alpha-alumina [R$\bar{3}$c], substitutional carbon impurity at the oxygen site paired with a substitutional nitrogen impurity at the oxygen site, charge +1, spin 1, about C1 symmetry, nucleus: Al with 5 O at 1.85 to 2.02 Å and 1 N at 2.05 Å, 2.71 Å from the atom with the most spin
functional: PBEsol on HSE06 geometries
remark: the ground state is unsure
aluminum-27 nuclear quadrupole coupling eQV_zz/h: 4.11 MHz
spin density integrated over the atom's Voronoi cell: 0.026 electrons